{"compound": "triclinic TlCu2HfBr8", "space_group": "P-1, #2", "method": "r2SCAN+rVV10", "volume per atom [Å^3/atom]": 29.7}